Calculated properties

fluorite-type CoSi2 (No. 225), Cu dopant on a Co site (Cu(Co)), 1 out of 8 | AM05 | ΔE_sub 1.50 eV
trigonal ordered Si0.5Ge0.5 (No. 156), Sn dopant on a Ge site (Sn(Ge)) (site 2 of 6), 1 out of 18 | LAK (remark: doubtful: it includes the strain energy of another functional's geometry) | ΔE_sub 0.57 eV
rhombohedral ordered Sc0.5In0.5N (No. 166), Hf dopant on a Sc site (Hf(Sc)), 1 out of 7 | PET-MAD-S 1.6 (machine-learned potential) | ΔE_sub -0.13 eV
Zr3TaAl2C2 (P3m1), B substituting for C (next to 6 Zr), 1 in 8 | MACE-MPA-0 (machine-learned potential) | ΔE_sub 1.04 eV
trigonal ordered Mg0.5Zn0.5Se (No. 156), Br dopant on a Se site (Br(Se)) (site 2 of 6), 1 out of 18 | PET-OMat-S (machine-learned potential) | ΔE_sub 0.74 eV
Mg2Zn3O5 (Cm), Li substituting for Zn (site 3 of 3), 1 in 9 | PBEsol (remark: doubtful: it relaxed to a cell whose proportions differ from the given one's by over 8%) | ΔE_sub 0.73 eV
tetragonal ordered AlP0.5Sb0.5 (No. 115), Si dopant on a Sb site (Si(Sb)), 1 out of 8 | PBEsol | ΔE_sub 0.96 eV
Hf2ZrTiO8 (I-42m), La substituting for Zr, 1 in 4 | PBE | ΔE_sub 2.70 eV
monoclinic ordered Ga0.6Al0.4P0.6As0.4 (No. 8), Ge dopant on an Al site (Ge(Al)) (next to 1 As and 3 P), 1 out of 6 | LDA (remark: doubtful: it includes the strain energy of another functional's geometry) | ΔE_sub 2.01 eV
hexagonal NbW2MoS8 (No. 187), As dopant on a S site (As(S)) (site 1 of 4), 1 out of 24 | PBE+D3(BJ) | ΔE_sub 2.15 eV
orthorhombic MgGeN2, Cu dopant on a Mg site (Cu(Mg)), 1 out of 8 | LDA | ΔE_sub 3.94 eV
rhombohedral Y3Sc2Al2N7 (No. 160), O dopant on a N site (O(N)) (site 2 of 7), 1 out of 21 | SevenNet-l3i5 (machine-learned potential) | ΔE_sub -2.88 eV
Zr10Sn7 (P-31m), As substituting for Sn (6-fold site), 1 in 14 | PBEsol | ΔE_sub -2.47 eV
triclinic ordered Ga0.5Al0.5As0.375Sb0.625 (No. 1), Hg dopant on a Ga site (Hg(Ga)) (site 1 of 4), 1 out of 8 | PET-OMAD-S (machine-learned potential) | ΔE_sub 0.77 eV
PdSi (P213), As substituting for Si, 1 in 16 | PET-OMAD-S (machine-learned potential) | ΔE_sub 0.62 eV
orthorhombic MgZn2O3 (No. 36), Ni dopant on a Zn site (Ni(Zn)) (site 2 of 2), 1 out of 8 | r²SCAN+rVV10 (remark: doubtful: it includes the strain energy of another functional's geometry) | ΔE_sub 1.72 eV
Hf2CSn MAX phase, Al dopant on a Sn site (Al(Sn)), 1 out of 8 | r2SCAN | ΔE_sub 0.02 eV
monoclinic HfO2, P dopant on an O site (P(O)) (3-fold site), 1 out of 16 | optB86b-vdW (remark: doubtful: it includes the strain energy of another functional's geometry) | ΔE_sub 8.31 eV
rhombohedral AgCrSe2 (No. 160), Rb dopant on an Ag site (Rb(Ag)), 1 out of 7 | PBEsol | ΔE_sub -1.13 eV
Bi2TeI (R-3m), As substituting for Te, 1 in 8 | LDA (remark: doubtful) | ΔE_sub 0.54 eV
monoclinic ordered Ge0.7Si0.3 (No. 8), Ga dopant on a Si site (Ga(Si)) (site 2 of 3), 1 out of 9 | PET-OMat-S (machine-learned potential) | ΔE_sub 0.21 eV
MoN (P63/mmc), O substituting for N, 1 in 16 | PBE | ΔE_sub -0.50 eV
trigonal ordered WS1.5Se0.5 (No. 156), P dopant on a S site (P(S)) (site 3 of 3), 1 out of 12 | PET-MAD-S 1.6+D3(BJ) (machine-learned potential) | ΔE_sub 1.48 eV
tetragonal GeCS4 (No. 82), Al dopant on a Ge site (Al(Ge)), 1 out of 5 | WC (remark: doubtful: it includes the strain energy of another functional's geometry) | ΔE_sub -0.70 eV
tetragonal LaNi2SnSi (No. 107), Ga dopant on a Si site (Ga(Si)), 1 out of 5 | r²SCAN+rVV10 | ΔE_sub 0.38 eV
rhombohedral CdInAlO4 (No. 160), Pb dopant on an In site (Pb(In)), at a (0001) biaxial strain of +1.5% (ordered structure's axes), site fraction 1/4 | PBEsol | ΔE_sub 2.12 eV
triclinic ZnTiO3 (No. 2), In dopant on a Zn site (In(Zn)), 1 out of 6 | MACE-MPA-0+D3(BJ) (machine-learned potential) | ΔE_sub -0.18 eV
PbSe (Cmcm), As substituting for Se, 1 in 12 | PET-OMat-S (machine-learned potential) (remark: doubtful: it includes the strain energy of another functional's geometry) | ΔE_sub 1.64 eV
gamma-InSe (No. 160), Sn dopant on an In site (Sn(In)) (site 1 of 2), 1 out of 14 | SevenNet-l3i5+D3(BJ) (machine-learned potential) | ΔE_sub 0.27 eV
Mg2SSe (R3m), In substituting for Mg (next to 3 S and 1 Se), 1 in 14 | PBEsol+D3(BJ) (remark: doubtful: it includes the strain energy of another functional's geometry) | ΔE_sub 2.63 eV
WMoS2Te2 (P3m1), Sb substituting for Te (next to 3 Mo), 1 in 8 | LDA (remark: doubtful: it includes the strain energy of another functional's geometry) | ΔE_sub 0.91 eV
GaN, W dopant on a Ga site (W(Ga)), +0.75% (0001) epitaxial strain, dopant fraction 1/18 | PBE | ΔE_sub 4.07 eV